We ran DFT-r2SCAN on monoclinic intermetallic La8Sc2In (C2/m) and found that its compression modulus is 30 GPa.
We ran DFT-r2SCAN on Y3Pd2Ga9 (Immm) and found that its density of states at the Fermi level is 0.19 per eV per atom.
We ran r2SCAN+rVV10 on monoclinic C13H9ClFNO (Cc) and found that its average net Bader charge per C atom is 0.18 e, its average net Bader charge per H atom is 0.13 e, its average net Bader charge per O atom is -1.25 e, its average net Bader charge per N atom is -1.35 e, its average net Bader charge per Cl atom is -0.22 e and its average net Bader charge per F atom is -0.69 e.
We ran DFT-r2SCAN on tetragonal intermetallic Sc5CoAl4 (P4/mmm) and found that its heat of formation is -0.46 eV/atom.